Computed values

TiCoSi (P-62m), -1.2% uniaxial strain along [11-20]
functional: DFT-PBEsol
lowest zone-center optical phonon frequency (negative if imaginary): 99.11 cm⁻¹

Ba2CrSbO6 (Fm-3m), +1.5% biaxial strain in the (111) plane
functional: PET-OMat-S (machine-learned potential)
lowest zone-center optical phonon frequency (negative if imaginary): 108.6 cm⁻¹

B2 F2 O3 Sn1 (P31m)
functional: rVV10
lowest zone-center optical phonon frequency (negative if imaginary): 114.5 cm⁻¹

ordered K0.5Li0.5CuBr2 (I222)
functional: PET-OMAD-S (machine-learned potential)
lowest zone-center optical phonon frequency (negative if imaginary): 22.26 cm⁻¹

F6 Ti1 Zn1 (Fm-3m)
functional: DFT (r2SCAN)
lowest zone-center optical phonon frequency (negative if imaginary): -43.93 cm⁻¹
mean clamped-ion dielectric constant: 2.367
polarization-averaged long-wavelength refractive index: 1.538
refractive index difference n_e − n_o: 0.000

ordered Ge0.5Si2Sn0.5C2 (I-4), uniaxial strain ∥ [001]: -0.75%
functional: DFT-PBEsol
lowest zone-center optical phonon frequency (negative if imaginary): 171.2 cm⁻¹
orientation-averaged phonon thermal conductivity at 300 K: 75.59 W/(m·K)
κ_ph(300 K) perpendicular to the c axis: 75.87 W/(m·K)
phonon thermal conductivity along the c-axis at 300 K: 75.04 W/(m·K)
mean phonon thermal conductivity κ_ph at 300 K, excluding phonon-isotope scattering: 84.15 W/(m·K)

Be1 Cd1 Ge1 O1 S3 (P1), biaxial ε_∥ = +1%, (010) plane
functional: DFT (r2SCAN)
lowest zone-center optical phonon frequency (negative if imaginary): 82.97 cm⁻¹
mean clamped-ion dielectric constant: 5.152
polarization-averaged long-wavelength refractive index: 2.270

TiPtAg (P4/nmm)
functional: DFT-PBEsol
lowest zone-center optical phonon frequency (negative if imaginary): 77.61 cm⁻¹

ordered Hg0.5Zn0.5S0.5Se0.5 (P6_3mc)
functional: PET-OMat-S (machine-learned potential)
lowest zone-center optical phonon frequency (negative if imaginary): 24.87 cm⁻¹

Mo2 Ni1 Ru3 (P3m1), +2.25% shear deformation between [11-20] and [1-100]
functional: DFT (r2SCAN)
lowest zone-center optical phonon frequency (negative if imaginary): 62.71 cm⁻¹

Ti2SnO6 (Ima2)
functional: DFT-PBEsol
lowest zone-center optical phonon frequency (negative if imaginary): -28.09 cm⁻¹
mean clamped-ion dielectric constant: 3.256
polarization-averaged long-wavelength refractive index: 1.805

Hf4 P1 (Pm-3m)
functional: hybrid DFT (HSE06)
lowest zone-center optical phonon frequency (negative if imaginary): -70.35 cm⁻¹